With rev-vdW-DF2, we obtain for the reaction C₂H₂* + O* → CHC* + OH* on the Rh(211) surface (remark: not checked against measurements) a ΔE_rxn (species adsorbed separately) of -0.54 eV.
Calculations on the reaction NH2* + aniline → NHPh* + NH3 (surface group's replacement) on AlN(10-10) with every surface Al capped by one NH₂ and every surface N by one H (0.93 nm² cell) with r2SCAN+rVV10 yield a vibrational zero-point contribution to the energy barrier from the adsorbed state of 0.04 eV, a zero-point energy correction to the transition-state energy relative to the separated reactants of 0.04 eV, a ZPE correction to E_ads (before reaction) of 0.00 eV and a change in zero-point energy from isolated reactants to isolated products of -0.07 eV.
Experiment gives Ta2C (cph metal sublattice) a formation enthalpy of -210 kJ/mol, or -0.72 eV/atom (298 K). With PBEsol on rescaled r2SCAN geometries, we obtain for Ta₂C in #164 a formation enthalpy of -0.66 eV atom⁻¹.
With RPBE on r2SCAN geometries, we obtain for Ni migration by the interstitial mechanism in TaN in P-6m2 (remark: not checked against measurements) an in-plane migration barrier, (001) plane of 3.97 eV, an upper bound on the migration barrier for three-dimensional diffusion of 4.35 eV and a highest saddle-point energy along the Ni diffusion path relative to bulk Ni of 10.30 eV.
Calculations on gas-phase negative ion formation via e⁻ + OCH₂CF₃ → CF₃CHO + H⁻ (parent molecule: 2,2,2-trifluoroethoxyl radical) with ωB97M-V//ωB97X-D3(BJ) (remark: not checked against measurements) yield a thermochemical threshold at 0 K of 0.29 eV.
With PBEsol on r2SCAN geometries, we obtain for Rh substituting for Ta in amorphous Ta₃₉Al₁₄N₄₇ (mean over sites) (remark: not checked against measurements; a learned potential made the glass; some hops don't start from their lowest state; sites were chosen for an easy hop of the host's atom) a vacancy exchange barrier with a neighboring Ta vacancy of 1.49 eV.
Calculations on the gas-phase reaction TaCl3(NH2)2 → TaCl3(NH2) + NH2 with a collision-limit estimate on r2SCAN-D4//PBE0-D3(BJ) (remark: not checked against measurements) yield a log10 of an upper bound on the high-pressure rate constant in s⁻¹ at 200 °C of -19.2, a log10 of an upper bound on the high-pressure rate constant in s⁻¹ at 300 °C of -12.5 and a log10 of an upper bound on the high-pressure rate constant in s⁻¹ at 400 °C of -7.9.
Calculations on the gas-phase reaction Al(N(CH3)2)2I → Al(N(CH3)2)2 + I with r2SCAN+rVV10//PBE0-D3(BJ) (remark: not checked against measurements) yield a heat of reaction, ΔH, at 298 K of 347.4 kJ/mol.
With PBE0-D3(BJ)//ωB97X-D3(BJ), we obtain for the gas-phase MoOCl₃···AlI₃ adduct formed prior to ligand exchange to MoOCl₂I and AlClI₂ (doublet) (remark: not checked against measurements) a relative enthalpy at 298 K (vs. separated reactants) of -103.3 kJ/mol.
With PBEsol on HSE06 geometries, we obtain for a vacancy–F defect pair (V_Si–F_O) in α-quartz SiO₂ in #154 (charge -2, spin 1/2, about C1 symmetry, nucleus: O with 1 Si at 1.60 Å, with the most spin) (remark: HSE06, which gave the structure, may spread the hole too far) a ¹⁷O isotropic hyperfine coupling constant of -53.5 MHz, an A_dip(¹⁷O) (A∥ = A_iso + 2A_dip) of -84.6 MHz, a quadrupolar coupling constant χ of oxygen-17 of -8.44 MHz and a Voronoi spin population of the atom of 0.565 electrons.
Calculations on the elementary step H₂(ads) + O(ads) → OH(ads) + H(ads) on Ru(10-15) with rev-vdW-DF2 yield a breaking H–H bond length in the transition state of 1.05 Å, a length of the forming H-O bond in the transition state of 1.34 Å, an imaginary frequency of the transition state (magnitude, rigid slab) of 1374 1/cm, a Bader charge on the adsorbate in the transition state (net) of -0.80 e and a ΔE_ZPE‡ for the forward reaction of -0.02 eV.
With r2SCAN + T-matrix and Boltzmann transport, we obtain for S on Si's site in diamond cubic Si in Fd-3m (charge +2, no free-carrier scattering, 1e20 defects/cm³) (remark: this method missed its lab check on dopants that give free carriers) a lattice thermal conductivity reduction at 300 K of 25 % and an increase in thermal resistivity at 300 K of 2.0 m K/kW.